alpha-quartz silica (P3_221), C in an interstitial position (C_i), N↑ − N↓ equivalent to 1 μB at q = +1 and 0 μB at q = 0; HISS (remark: one charge is never the lowest (negative U); the same atoms are lower as another defect; such barriers missed their lab check, and real ones can be far lower); classical h⁺ capture barrier (CCD curve crossing, q_initial = 0): 0.85 eV; E_b (Marcus), hole capture, q = 0: 0.62 eV
monoclinic hafnium oxide, Ag at the Hf position (Ag_Hf), N↑ − N↓ equivalent to 1 μB at q = 0 and 0 μB at q = -1; DFT-HSE06 (remark: one charge is never the lowest (negative U); the host also self-traps holes; from an extrapolated curve; such barriers missed their lab check, and real ones can be far lower); classical h⁺ capture barrier (CCD curve crossing, q_initial = -1): 0.00 eV; E_b (Marcus), hole capture, q = -1: 0.01 eV
β-Si3N4 (P63/m), P on Si's site next to interstitial H, net spin 0 μB at charge 0 and 1 μB at charge -1; DFT-HSE06 (remark: it has rearranged away from the named sites; one charge is never the lowest (negative U); from an extrapolated curve; such barriers missed their lab check, and real ones can be far lower); electron capture barrier E_b (classical, CCD, initial charge state q = 0): 0.05 eV; electron capture barrier from Marcus theory (initial charge state 0): 0.05 eV; E_b (Marcus), hole capture, q = -1: 0.89 eV
4H-silicon carbide (P6_3mc), Ir in an interstitial position (Ir_i), net magnetization 1 μB (q = +2), 0 μB (q = +1), metastable geometry for q = +1; DFT-HSE06 (remark: one charge is never the lowest (negative U); a lower electronic state was found; such barriers missed their lab check, and real ones can be far lower); classical h⁺ capture barrier (CCD curve crossing, q_initial = +1): 0.51 eV; E_b (Marcus), hole capture, q = +1: 0.28 eV
monoclinic gallium oxide, native Ga interstitial (Ga_i), N↑ − N↓ equivalent to 1 μB at q = +2 and 0 μB at q = +1; DFT-HSE06 (remark: one charge is never the lowest (negative U); from an extrapolated curve; such barriers missed their lab check, and real ones can be far lower); electron capture barrier E_b (classical, CCD, initial charge state q = +2): 0.02 eV; electron capture barrier from Marcus theory (initial charge state +2): 0.04 eV
IGZO (InGaZnO4) (P2/m), vacancy–vacancy defect pair (V_O–V_In), ordered cations, In-site coordination 6 O (2.19 Å mean) and O-site coordination 3 In + 1 Zn (2.12 Å mean), magnetic moment 1 μB at charge 0 and 0 μB at charge -1; DFT-r2SCAN (remark: such barriers missed their lab check, and real ones can be far lower); electron capture barrier E_b (classical, CCD, initial charge state q = 0): 0.22 eV
zinc-blende InP (F-43m), vacancy of P, net spin 0 μB at charge +3 and 1 μB at charge +2; DFT-HSE06 (remark: one charge is never the lowest (negative U); from an extrapolated curve; such barriers missed their lab check, and real ones can be far lower); electron capture barrier E_b (classical, CCD, initial charge state q = +3): 0.14 eV
zincblende Si0.5Ge0.5, Mn at the Si position (Mn_Si), ordered compound, not a random alloy, M_tot(q = -1) = 4 μB, M_tot(q = -2) = 5 μB; HISS (remark: such barriers missed their lab check, and real ones can be far lower); electron capture barrier E_b (classical, CCD, initial charge state q = -1): 0.33 eV; electron capture barrier from Marcus theory (initial charge state -1): 0.37 eV; E_b (Marcus), hole capture, q = -2: 0.93 eV
ordered Hf0.5Zr0.5O2 (Pc), H in an interstitial position (H_i), N↑ − N↓ equivalent to 0 μB at q = +1 and 1 μB at q = 0; DD-r2SCAN (remark: one charge is never the lowest (negative U); from an extrapolated curve; such barriers missed their lab check, and real ones can be far lower); electron capture barrier E_b (classical, CCD, initial charge state q = +1): 0.03 eV; electron capture barrier from Marcus theory (initial charge state +1): 0.05 eV
wurtzite GaN (P63mc), Pb on Ga's site, net spin 0 μB at charge +1 and 1 μB at charge 0; DD-r2SCAN (remark: from an extrapolated curve; such barriers missed their lab check, and real ones can be far lower); electron capture barrier E_b (classical, CCD, initial charge state q = +1): 0.01 eV
monoclinic zirconia (P2_1/c), In at the Zr position (In_Zr), N↑ − N↓ equivalent to 1 μB at q = 0 and 0 μB at q = -1; DFT-r2SCAN (remark: the same atoms are lower as another defect; depends on the cell's size; the host also self-traps holes; from an extrapolated curve; such barriers missed their lab check, and real ones can be far lower); classical h⁺ capture barrier (CCD curve crossing, q_initial = -1): 0.04 eV; E_b (Marcus), hole capture, q = -1: 0.04 eV
diamond-cubic Ge (Fd-3m), Ag on Ge's site, net spin 1 μB at charge 0 and 2 μB at charge -1; DD-r2SCAN (remark: the spin is unsure; such barriers missed their lab check, and real ones can be far lower); electron capture barrier E_b (classical, CCD, initial charge state q = 0): 0.76 eV; electron capture barrier from Marcus theory (initial charge state 0): 0.87 eV; E_b (Marcus), hole capture, q = -1: 0.19 eV
bixbyite indium oxide (Ia-3), Li at the In position (Li_In), In site type: 6 × O at mean 2.19 Å, spin polarization 1 μB at q = -1 and 0 μB at q = -2; HISS (remark: one charge is never the lowest (negative U); such barriers missed their lab check, and real ones can be far lower); electron capture barrier E_b (classical, CCD, initial charge state q = -1): 0.02 eV; electron capture barrier from Marcus theory (initial charge state -1): 0.02 eV
wurtzite zinc oxide (P6_3mc), Li at the Zn position (Li_Zn), N↑ − N↓ equivalent to 1 μB at q = 0 and 0 μB at q = -1; HISS (remark: this level is far from its measurements; such barriers missed their lab check, and real ones can be far lower); electron capture barrier E_b (classical, CCD, initial charge state q = 0): 0.41 eV
diamond cubic Si (Fd-3m), interstitial Au, net spin 0 μB at charge +1 and 1 μB at charge 0; HISS (remark: one charge is never the lowest (negative U); one vibration describes it poorly; from an extrapolated curve; such barriers missed their lab check, and real ones can be far lower); electron capture barrier E_b (classical, CCD, initial charge state q = +1): 0.00 eV; electron capture barrier from Marcus theory (initial charge state +1): 0.00 eV
hexagonal lanthanum oxide, vacancy on the La sublattice (V_La), net magnetization 1 μB (q = 0), 0 μB (q = -1), metastable geometry for q = -1; DFT-r2SCAN (remark: the same atoms are lower as another defect; the host also self-traps holes; from an extrapolated curve; such barriers missed their lab check, and real ones can be far lower); classical h⁺ capture barrier (CCD curve crossing, q_initial = -1): 0.06 eV; E_b (Marcus), hole capture, q = -1: 0.09 eV